Simulation summary

crystal, space group, system, theory, remark, result
"dissociative attachment of a free electron to SiClBrI2 (gas phase, products SiBrI2⁻ and Cl)", -, -, r2SCAN-D4//ωB97X-D3(BJ), not checked against measurements, "E_th (thermochemical, 0 K) 1.20 eV"
a free-standing (100) film of 6 cation layers cut from polar orthorhombic (Pca21) HfO2, -, "polar axis c, 1×2 cell, bare", r2SCAN+rVV10, not checked against measurements, surface energy (mean of both faces) 2.0 J m-2; energy difference E − E_m (m: bulk monoclinic P21/c phase) 566.9 meV per cation; parent-crystal ΔE vs. bulk monoclinic (P21/c) 44.8 meV per cation; magnitude of the vacuum-level step across the film 0.00 eV
D022 HfGa3, I4/mmm, "averaged over orientations, single crystal with fully diffuse surfaces", r2SCAN + SOC + a Boltzmann size-effect model, not checked against measurements; its bulk resistivity comes from a calculation that missed its lab check, square-wire resistivity at 295 K and 5 nm linewidth 40.9 uOhm cm; square-wire resistivity at 295 K and 10 nm linewidth 26.1 uOhm cm; square-wire resistivity at 295 K and 20 nm linewidth 18.6 uOhm cm; square-wire resistivity at 295 K and 50 nm linewidth 14.2 uOhm cm
otherwise adsorbate-free Si(001)-(2×1), -, "reaction C(CH3)3* → H* + CH2C(CH3)2(g) (β-hydride elimination; the group's β H atom goes to a surface Si atom that is two bonds from its site) at the two atoms of one dimer (Si-C(CH3)3 and Si-H), 2.36 nm² cell", transition-state theory on r2SCAN+rVV10, "not checked against measurements; a state with two lone dangling bonds may have a lower, spin-polarized form", "decadic logarithm of the kinetic constant for passing over the barrier, k in s⁻¹, at 400 °C 0.0; decadic logarithm of the kinetic constant for passing over the barrier, k in s⁻¹, at 600 °C 3.1; decadic logarithm of the kinetic constant for passing over the barrier, k in s⁻¹, at 800 °C 5.0; decadic logarithm of the kinetic constant for passing over the barrier, k in s⁻¹, at 1000 °C 6.4"
gaseous CF3CHFCHF2, -, "name: 1,1,1,2,3,3-hexafluoropropane", ωB97M-V without VV10//ωB97X-D3(BJ), -, total dipole moment 0.22 D; mean static electronic polarisability 6.55 Å3
bare GaN(10-10), -, "C atom (bonded to 2 C and N) of intact adsorbed aniline, coverage 1.01 per nm²", r2SCAN on r2SCAN+rVV10 geometries, -, Bader charge on C in the ground state 0.25 e
"1T-PtSe2 (monolayer, free-standing), defect: Li adatom", -, -, r2SCAN+rVV10 + SOC, such values missed their lab check, (+1/0) donor level above the valence band 0.94 eV; (+1/0) donor level below the conduction band 0.46 eV; absolute (+1/0) transition level (vacuum level = 0) -4.81 eV; (0/-1) acceptor level above the valence band 1.55 eV; (0/-1) acceptor level below the conduction band -0.15 eV; absolute (0/-1) transition level (vacuum level = 0) -4.20 eV
cubic C, Fd-3m, "substitutional Mo, neutral, 2 unpaired electrons, 1e20 defects/cm³, 300 K, relaxation-time approximation", HSE06 (partly with r2SCAN force constants) + T-matrix and Boltzmann transport, "the same calculation in r2SCAN missed its lab check; leaves out scattering by the defect's spin or reorientation; from a small supercell, whose images affect the defect strongly", vibrational frequency below which modes carry 50% of the phonon heat flux 10 THz; MFP at the 50% point of the phonon thermal conductivity accumulation function 180 nm
C2H6 adsorbed on bare NiAl(110), -, "coverage 1.08 per nm², intact", r2SCAN+rVV10, -, shortest adsorbate-surface H(ads)···Ni(surf) contact (non-bonded) 2.84 Å; largest change in d(C–H) from the free to the adsorbed molecule 0.004 Å; largest change in C-C bond length on adsorption -0.001 Å
bare Al(111) surface, -, "surface Al atom (bonded to 9 Al, and to Cl of the adsorbate; 0.3 Å above the adsorbate-free surface's top heavy atom) beside intact adsorbed AlMe2Cl, coverage 0.91 per nm²", r2SCAN+rVV10, -, min. Al-Al bond distance 2.82 Å; length of the longest aluminum–aluminum bond 3.01 Å; length of the Al-Cl bond to the adsorbed species 2.43 Å
reaction 3/4 NiSi(s) + SiH3Cl(g) → 3/4 NiSi2(s) + 1/4 SiCl4(g) + 3/2 H2(g), -, -, RPBE//rev-vdW-DF2, not checked against measurements, reaction energy (electronic) -0.02 eV; Gibbs free energy of reaction at 200 °C and 1 bar partial pressure of each gas -0.36 eV; Gibbs free energy of reaction at 300 °C and 1 bar partial pressure of each gas -0.42 eV; Gibbs free energy of reaction at 400 °C and 1 bar partial pressure of each gas -0.48 eV
"dissociative attachment of a free electron to GeHI (gas phase, products GeI⁻ and H)", -, -, PBE0-D3(BJ)//ωB97X-D3(BJ), not checked against measurements, "E_th (thermochemical, 0 K) 1.11 eV"
"near-interfacial V_O in an amorphous HfO2/InGaZnO4 bilayer, both layers amorphous", -, "0.1 Å into the amorphous InGaZnO4 from interface 2, total charge 0, reaction: the O vacancy + H2 → 2 H on its cations", r2SCAN + harmonic transition-state theory, "one path at one site in one model; only H's modes are counted, with one too many at the saddle; no tunnelling; not checked against measurements", "k_r,H/k_r,D at 125 °C 1.2; k_r,H/k_r,D at 400 °C 1.1"
bixbyite In2O3, Ia-3, "K substituting for In, S6-symmetric In site, charge -2", DFT (PBEsol), -, interatomic separation r(K-O) for the 6 O atoms closest to K 2.50 Å
an O vacancy in amorphous In-Ga-Zn oxide (In:Ga:Zn = 3:1:2), -, mean over samples, HSE06 (relaxed in HSE06), a learned potential made the glass; not checked against measurements, "migration energy for long-range transport measured from the global-minimum site, charge state +2 1.49 eV"
bare Ir(111), -, "C atom (in CH3Cl2Si; bonded to 3 H and Si) of reacted SiMeCl3 (split into CH3Cl2Si (on Ir) and Cl (on Ir)), coverage 0.98 per nm²", r2SCAN ΔSCF on r2SCAN+rVV10 geometries, not checked against measurements; other products may be lower, "core-level C 1s binding-energy shift (relative to C bonded to 3 H and Si in gaseous SiMeCl3, after adding the adsorbate-free surface's work function) -1.77 eV; initial-state part of the C 1s shift (relative to C bonded to 3 H and Si in gaseous SiMeCl3, after adding the adsorbate-free surface's work function) 0.25 eV; final-state (screening) part of the C 1s shift (relative to C bonded to 3 H and Si in gaseous SiMeCl3, after adding the adsorbate-free surface's work function) -2.02 eV"
4H-SiC, P6_3mc, "N–O defect pair (N_C–O_C), 4H polytype, charge 0, spin 1/2, on the hexagonal site of C and the quasi-cubic site of C, about Cs symmetry, nucleus: Si with 2 C at 1.87 Å and 1 Si at 2.47 Å, with the most spin", DD-PBE0 on HSE06 geometries, this charge is never the stable one; the isotropic part lacks core polarization, ²⁹Si isotropic hf coupling (A_xx + A_yy + A_zz)/3 -642 MHz; ²⁹Si anisotropic HFCC A_aniso (A∥ = A_iso + 2A_aniso) -57.0 MHz
a regular In-O bond near the interface of amorphous Al2O3 on amorphous InGaZnO4, -, "3.3 Å into the amorphous InGaZnO4 from interface 2, total charge 0, reaction: In-O + H2 → In-H + H-O", HSE06 hybrid DFT, one path at one site in one model; may include a change elsewhere in the stack; not checked against measurements, activation barrier in the forward direction 0.95 eV
"H2S at the mono-Cl-terminated Ge(111) surface, one Cl per topmost Ge", -, "coverage 0.80 per nm², intact", r2SCAN+rVV10, -, "Bader charge on the adsorbate (net, positive for electron loss) 0.01 e; ΔE_vac on adsorption 0.27 eV"
reaction Ru(C6H6)(tmm)(g) + 2 N2H4(g) → Ru(s) + C6H6(g) + 4 HCN(g) + 5 H2(g), -, tmm: trimethylenemethane, ωB97M(2) with measured sublimation enthalpies, the same calculation in ωB97M-V missed its lab check, "change in enthalpy on reaction, ΔH, at 298 K 1.92 eV"
the aqueous cleavage of the Ga-Sb bond of GaCl2(H2O)-SbH2 (a cluster model of GaSb) by H3PO4, -, "3 further explicit waters, etchant at 1 mol/L, direct path with no adduct", ωB97M-V/C-PCM//B3LYP-D4, this method missed its lab check; includes the metal's uptake of water; the metal may hold too few waters, "G_rel of the reactant complex (RC) at 25 °C, with the infinitely separated reactants set to zero 7.8 kJ/mol; relative Gibbs energy of the TS at 25 °C (Ga-O formation, Ga-Sb cleavage and 2 H transfers, separated reactants = 0) 111.4 kJ/mol; G(product complex) − G(separated reactants) at 25 °C 7.6 kJ/mol"
a-InGaZnO (In:Ga:Zn = 1:2:1), -, "O atom (bonded to 1 In and 2 Ga at 1.83 to 2.18 Å), defect-free, quenched sample 3", LAK on r2SCAN geometries, such values missed their lab check; a learned potential made the glass, ¹⁷O quadrupolar coupling constant C_Q 4.85 MHz
alpha-quartz SiO2, P3221, "interstitial B, in the lowest form on its migration path", r2SCAN meta-GGA, a rival form or path lies close; not checked against measurements, "defect relaxation volume in charge state +3 at E_F = E_VBM -7.2 Å3; relaxation volume for q = +3, E_F at the CBM 37.5 Å3"
bare W(110), -, "reaction Hf(NMe2)4 → C8H23HfN4* + H* (by C-H scission; Hf(NMe2)4 = tetrakis(dimethylamido)hafnium) at a full inhibitor layer of (diethylamino)trimethylsilane (bound by SiMe3(NEt2) → SiC7H18N* + ½ H2; 2.0 per nm²), 1.48 nm² cell, gas at 10 Pa", transition-state theory on optB88-vdW//r2SCAN+rVV10, "not checked against measurements; an unconfirmed saddle; the inhibitors move aside, over an unknown barrier; with estimated vibrations", "log10 k_r (reverse reaction, k_r in s⁻¹) at 250 °C 6.5; log10 of the fraction of impinging molecules that react at 250 °C -14.0"